Simulation summary

Q: What does ωB97M-V/C-PCM//B3LYP-D4 give for the aqueous-phase reaction of OH⁻ with GeH(GeH₃)(OH)-GeH₃ (Ge cluster model) that breaks the Ge-Ge bond (3 further explicit waters, etchant at 1 mol/L, associative path) (remark: this method missed its lab check; the change with temperature is unreliable; ωB97M-V's barriers for Ge and SiGe are far above those from measured etch rates)?
A: The log10 of the Eyring rate per bond in s⁻¹ (80 °C, 1 mol/L of etchant) is 1.0.

Task: estimate the LC-ωPBE-D3(BJ)/SMD//B3LYP-D4 result for the aqueous cleavage of the Si-O bond of Si(C(CH3)3)(OH)2-OSiH3 (a cluster model of a low-k film or a silane's monolayer) by F⁻ (3 further explicit waters, etchant at 1 mol/L, associative path) (remark: this method missed its lab check; the change with temperature is unreliable).
Answer: log10 of the Eyring rate per bond in s⁻¹ (80 °C, 1 mol/L of etchant) -3.3

Q: What does ωB97M-V/C-PCM//B3LYP-D4 give for the aqueous cleavage of the Si-C bond of Si(OH)3-CH=CH2 (a cluster model of a low-k film, as made or after a plasma) by F⁻ (3 further explicit waters, etchant at 1 mol/L, associative path) (remark: this method missed its lab check; the change with temperature is unreliable)?
A: The log10 of the Eyring rate per bond in s⁻¹ (80 °C, 1 mol/L of etchant) is -8.7.

Q: What does PBE0-D3(BJ)/SMD//B3LYP-D4 give for the Zn-O cleavage step in wet etching of In, Ga, Zn or Sn oxide (e.g. IGZO or ITO) with aqueous HF (cluster model Zn(OH)(H₂O)₂-OGa(OH)₂(H₂O)) (3 further explicit waters, etchant at 1 mol/L, a path on which the metal first binds the new group) (remark: this method missed its lab check; the change with temperature is unreliable; the metal has fewer neighbors than in many solids, so may react far more easily than its film; the metal may hold too few waters; ωB97M-V's barriers on metals are below measured ones; forms with a further bridge, which can be much lower, were left out)?
A: The log10 of the Eyring rate per bond in s⁻¹ (80 °C, 1 mol/L of etchant) is 8.7.